Computed values

When the point defect Va_Ge (q = 0) (site 2 of 4) in ordered Sn0.375Si0.125Ge0.5 (No. 156) (32-atom host supercell, chemical potentials taken from the elemental phases) is calculated with SevenNet-l3i5 (machine-learned potential), the defect formation energy is 1.0 eV. When the point defect Sb_i (q = 0) in NaSbSSe (No. 160) (28-atom host supercell, chemical potentials taken from the elemental phases) is calculated with PBE (remark: doubtful), the defect formation energy is 2.6 eV.